Sc2VIr5B2 (space group P4/mbm) was studied in r²SCAN, where its elastic constant (C11) equals 393 GPa, its elastic constant (C12) equals 158 GPa, its elastic constant (C13) equals 192 GPa, its elastic constant (C33) equals 401 GPa, its elastic constant (C44) equals 130 GPa and its elastic constant (C66) equals 133 GPa.
Zr2MnIr (space group P4/mmm, no. 123) was studied in r²SCAN, where its absorption of a small sphere in water (400 to 700 nm) equals 16 μm²/μm³ and its absorption of a small sphere in water (700 to 1350 nm) equals 5.2 μm²/μm³.